Calculations on La2AsSe (R-3m) with r2SCAN+rVV10 yield an imaginary dielectric function ε_2 (interband only) at 0.5 eV of 1.5, an imaginary dielectric function ε_2 (interband only) at 0.75 eV of 0.67, an imaginary dielectric function ε_2 (interband only) at 1 eV of 0.28, an imaginary dielectric function ε_2 (interband only) at 1.25 eV of 0.18, an imaginary dielectric function ε_2 (interband only) at 1.5 eV of 0.22 and an imaginary dielectric function ε_2 (interband only) at 2 eV of 1.0.
Calculations on Cs2CeI2Br4 (I4/mmm) with r2SCAN+rVV10 shifted to the HSE06 gap yield a long-wavelength index of refraction of 1.96, an ε_inf of 3.85, a refractive index at a wavelength of 589 nm of 2.13, a birefringence in the long-wavelength limit of 0.086, an optical anisotropy Δn (589 nm) of 0.171 and a direct-transition absorption onset at α = 1 × 10⁴ cm⁻¹ of 2.41 eV.